DFT results

| compound | case | theory | remark | result |
|---|---|---|---|---|
| amorphous TiO2 (4.1 OH/nm²) after the reaction Mo(CO)6 → Mo(CO)5* + CO | reaction Mo(CO)5* + H2 → Mo(CO)4(H2)* + CO, 10 Pa gas pressure, 1.46 nm² cell | transition-state theory on ωB97M-V//r²SCAN+rVV10 | not checked against measurements; one patch of a glass that a learned potential made; the ligand could probably leave far faster unaided | log10 of the net rate per site in s⁻¹ at 150 °C, for this reaction in the absence of competing ones -4.7; log10 of the net rate per site in s⁻¹ at 250 °C, for this reaction in the absence of competing ones -2.5; log10 of the net rate per site in s⁻¹ at 350 °C, for this reaction in the absence of competing ones -1.0; log10 of the net rate per site in s⁻¹ at 450 °C, for this reaction in the absence of competing ones 0.0 |
| O–H⁺ bonded proton at the (100)-plane 180° domain wall in Pca2₁ orthorhombic Hf$_{0.5}$Zr$_{0.5}$O$_{2}$ | with the tetragonal pattern kept and the polar layers in register, cations ordered in planes that alternate along c, charge +1, defect at (0.25, 0.75, 0.25) of the non-polar parent's cell, 3-fold O site, one defect per 51 Å² of wall | PBEsol on r²SCAN+rVV10 geometries | not checked against measurements; the fixed cell favours places midway through a step; uncorrected for its images' field, which can attract the wall | defect binding energy at the domain wall, where positive values favour binding 0.062 eV |